Computed values

crystal; symmetry; system; theory; result
Nb4InAlC2; P-6m2; neutral C vacancy, C-rich; DFT-r2SCAN; energy of formation 2.51 eV
Cu6Zn3As4S12; P1; -; DFT-HSE06; "calculated minimum direct energy gap 1.72 eV; calculated Eg^SOC 1.72 eV"